r2SCAN+rVV10 gives an unsupported 6-cation-layer (100) slab cleaved from ferroelectric o-Hf0.5Zr0.5O2 (Pca21) (P ∥ c, alternating Hf/Zr planes, 4 H2O(ads)/26 Å² on each face) (remark: not checked against measurements) an effective co-ordination number of cation layer 1, counting inwards from the face with positive bound polarisation charge of 6.8, an effective co-ordination number of cation layer 2, counting inwards from the face with positive bound polarisation charge of 6.8, an effective co-ordination number of cation layer 3, counting inwards from the face with positive bound polarisation charge of 6.8, an effective co-ordination number of cation layer 4, counting inwards from the face with positive bound polarisation charge of 6.8, an effective co-ordination number of cation layer 5, counting inwards from the face with positive bound polarisation charge of 6.8 and an effective co-ordination number of cation layer 6, counting inwards from the face with positive bound polarisation charge of 6.8.
r2SCAN+rVV10 predicts that an unsupported 8-cation-layer HfO2 (112) slab cleaved from the tetragonal P42/nmc phase (H2O adsorbed on both surfaces at 1 per 36 Å² each, indexed to lattice parameters 3.6, 3.6 and 5.2 Å) (remark: not checked against measurements; it may have no barrier to the lower form; sensitive to the arrangement of H; only metastable) has an effective coordination number CN_eff for cation plane 1, starting from the termination with the higher vacuum level of 5.7, an effective coordination number CN_eff for cation plane 2, starting from the termination with the higher vacuum level of 6.1, an effective coordination number CN_eff for cation plane 3, starting from the termination with the higher vacuum level of 7.1, an effective coordination number CN_eff for cation plane 4, starting from the termination with the higher vacuum level of 6.3, an effective coordination number CN_eff for cation plane 5, starting from the termination with the higher vacuum level of 6.4 and an effective coordination number CN_eff for cation plane 6, starting from the termination with the higher vacuum level of 7.0.
r2SCAN+rVV10 predicts that an unsupported 6-cation-layer (111) slab cleaved from ferroelectric o-ZrO2 (Pca21) (polar axis: c, cell: 1x2 (92 Å²), adsorbates: OH⁻ (positive face) and H⁺ (negative face), pairs per cell: 2) (remark: not checked against measurements) has an effective co-ordination number of cation layer 1, counting inwards from the face with positive bound polarisation charge of 6.1, an effective co-ordination number of cation layer 2, counting inwards from the face with positive bound polarisation charge of 6.7, an effective co-ordination number of cation layer 3, counting inwards from the face with positive bound polarisation charge of 6.8, an effective co-ordination number of cation layer 4, counting inwards from the face with positive bound polarisation charge of 6.8, an effective co-ordination number of cation layer 5, counting inwards from the face with positive bound polarisation charge of 6.7 and an effective co-ordination number of cation layer 6, counting inwards from the face with positive bound polarisation charge of 5.8.
r2SCAN+rVV10 predicts that the 3-cation-layer unsupported (001) slab of anatase TiO2 (space group I41/amd) (clean surface) (remark: not checked against measurements) has a CN_eff (cation layer 1 from the surface, two-face average) of 4.2 and a CN_eff (cation layer 2 from the surface, two-face average) of 6.0.